DFT results

bismuth indium telluride BiInTe$_3$ (space group P2$_1$/m) | r2SCAN shifted to the HSE06 gap with spin–orbit coupling | n(589 nm) nearly ⊥ bc 3.41 | refractive index for 589 nm light polarised parallel to the b-axis 3.37 | refractive index (589 nm, 3° from c) 3.99
thallium calcium yttrium chloride TlCaYCl$_6$ (space group P$\bar{3}$1c) | r2SCAN shifted to the HSE06 gap with spin–orbit coupling | ordinary-ray index of refraction at a wavelength of 589 nm 1.79 | index of refraction for c-polarized light (589 nm) 1.78
MgHgSi$_2$P$_4$ (space group I$\bar{4}$) | r2SCAN shifted to the HSE06 gap | ordinary-ray index of refraction at a wavelength of 589 nm 3.51 | index of refraction for c-polarized light (589 nm) 3.44
nickel scandium bromide NiSc$_7$Br$_{12}$ (space group R$\bar{3}$) | r2SCAN+rVV10 shifted to the HSE06 gap | ordinary-ray index of refraction at a wavelength of 589 nm 2.75 | index of refraction for c-polarized light (589 nm) 1.94
Cs2ZnFe3F12 (space group C2/m) | r2SCAN+U shifted to the HSE06 gap | real part of the refractive index at 589 nm with the electric field 13° off the b axis 1.56 | principal refractive index at 589 nm (20° from a) 1.57 | refractive index (589 nm, 50° from c) 1.60
sodium cerium holmium sulfide Na$_4$CeHo$_3$S$_8$ (space group R$\bar{3}$m) | r2SCAN shifted to the HSE06 gap | ordinary-ray index of refraction at a wavelength of 589 nm 2.15 | index of refraction for c-polarized light (589 nm) 2.04
thallium calcium gallium oxide TlCaGaO$_4$ (space group Cmcm) | r2SCAN shifted to the HSE06 gap | n (E ∥ a, λ = 589 nm) 2.05 | refractive index for 589 nm light polarised parallel to the b-axis 2.16 | index of refraction for c-polarized light (589 nm) 2.29
C$_{38}$H$_{28}$N$_2$O$_8$ (space group P$\bar{1}$) | r2SCAN+rVV10 shifted to the HSE06 gap | refractive index at 589 nm nearly normal to the ab plane 1.72 | principal refractive index at 589 nm (13° from a) 1.86 | real part of the refractive index at 589 nm with the electric field 5° off the b axis 1.95